At the SevenNet-l3i5 (machine-learned potential) level, LaN2OTa [Fmmm, orthorhombic] (+1.5% uniaxial strain parallel to [100]) shows a V/N of 13.4 Å³ per atom.
According to r²SCAN, Al3Cd3Ir2Rh4 [Pmmm, orthorhombic] has a mass per unit volume of 11.36 g/cm^3, a mean nearest-neighbour (NN) spacing of 2.624 Å, an a-axis lattice constant of 3.017 Å, a b-axis lattice constant of 6.510 Å, a unit-cell parameter c of 9.040 Å and an average of the 8 shortest interatomic distances from the Cd site of 2.806 Å.
At the HSE06+D3 level, BiCl4Te2 [P-1, triclinic] (using the BiTe2Br4 cell parameters) shows a theoretical direct gap Eg,dir of 1.877 eV.
At the r²SCAN level, MgPbSnTe3 [Imm2, orthorhombic] (remark: doubtful: the gap is so narrow that the bands may be inverted) shows a hole eff. mass (directional harmonic avg.) of 0.137 mₑ.
At the HSE level, F3FeH6O3 [R3m, rhombohedral] (remark: not the ground state; doubtful: it includes the strain energy of another functional's geometry) shows a formation energy from the elements of -1.57 eV/atom.
At the SCAN+rVV10 level, MnPd4 [P-1, triclinic] (remark: doubtful: it includes the strain energy of another functional's geometry) shows a formation energy from the elements of -0.29 eV/atom.
At the HSE level, Ruddlesden-Popper HfO4Sr2 shows a theoretical energy gap of 5.25 eV.
According to HSE, Gd2S3-type Y2O3 [Pnma] (+1.6% biaxial strain in the (001) plane) has a theoretical direct gap Eg,dir of 4.273 eV. Experiment gives unstrained Y2O3 (cubic, Ia-3) a band gap of 5.6 eV.